Simulation summary

When the mean line of the regular Ti atoms inside the electrode in a stack of m-HfO2(010) with TiN(001) top and bottom electrodes is calculated with PBEsol on r2SCAN geometries (remark: one small model of the interface; the stack has a lower, rebuilt form), the standard deviation of the initial-state Ti 2p core-level shift across atoms is 0.02 eV.